Computed values

According to DFT-HSE06, Na3YC3O9 [Ama2] has a calculated band gap of 6.86 eV.